- threefold-coordinated oxygen vacancy adjacent to Sc in HfO2 at Δμ(O) = −3 eV: hybrid DFT (HSE06) (remark: Fermi level 2 eV below the conduction edge) E_form 2.35 eV